DFT results

r2SCAN meta-GGA predicts that the (001) surface of Yb8Si11 (Imm2) (ending in Yb over Yb and 2 Si) has a workfunction of 2.36 eV. r2SCAN meta-GGA predicts that the (101) surface of Sr5In3 (I4/mcm) (ending in half a plane of Sr over Sr and In) has a workfunction of 2.56 eV.